Cu2S3 (space group C2, #5) | HSE | calculated least direct gap 1.54 eV
Be2CaN2 (space group I4/mcm, #140) | r²SCANh | calculated least direct gap 2.42 eV | density 2.69 g/cm³ | energy above competing phases 29 meV/atom